{"compound": "second transition state in the aqueous cleavage of the Si-O bond of Si(OH)3-OAl(OH)3⁻ (a cluster model of a silicate of Al) by F⁻", "system": "3 further explicit waters, etchant at 1 mol/L, associative path; at this point: H transfer", "method": "B3LYP-D4/C-PCM", "remark": "continuum solvation is poor at so high a charge", "Si–O(leaving group) distance [Å]": 1.849, "modulus of the imaginary frequency ωi [1/cm]": 192}
{"compound": "the fourth transition state in the aqueous cleavage of the Si-O bond of Si(OH)F2-OSi(OH)3 (a cluster model of SiO2) by two HF", "system": "3 further explicit waters, etchant at 1 mol/L, its parts already together, associative path; at this point: H transfer", "method": "B3LYP-D4/C-PCM", "Si–O(leaving group) distance [Å]": 1.852, "modulus of the imaginary frequency ωi [1/cm]": 443}